At the r²SCAN on HSE06 geometries level, Fe on Si's site in 3C-SiC (F-43m) (3C polytype, charge +1, spin 1/2, about D2d symmetry, nucleus: C with 1 Fe at 1.89 Å and 3 Si at 1.91 to 1.92 Å, 1.89 Å from the atom with the most spin, mean of 4 alike) (remark: the ground state is unsure; may be spin-contaminated; in a test radical the isotropic part was over 25% off the all-electron value) shows an isotropic ¹³C hyperfine coupling constant of -22.0 MHz and a dipolar ¹³C hyperfine coupling constant T (A∥ = a_iso + 2T) of -4.70 MHz.